{"formula": "TiO2(001) (anatase, hydroxylated, terminal OH at 4.7 nm⁻²)", "case": "Ti atom (in C2H7O3Ti; bonded to 3 O, and to 2 O of the surface) of the adsorbed product of the step O-Ti(OMe)3* + H2O → O-Ti(OH)(OMe)2* + MeOH (earlier: Ti(OMe)4 monomer binds at O-H and loses OMe as MeOH), adsorbate coverage of 0.78 per nm²", "xc": "r2SCAN+rVV10", "remark": "the real surface's full reconstruction is left out; the product may have lower forms", "shortest bond length Ti-O [Å]": 1.79, "longest bond length Ti-O [Å]": 1.96, "shortest bond length Ti-O (to the surface) [Å]": 1.87, "longest bond length Ti-O (to the surface) [Å]": 1.99, "height above the adsorbate-free surface's top heavy atom [Å]": 0.8}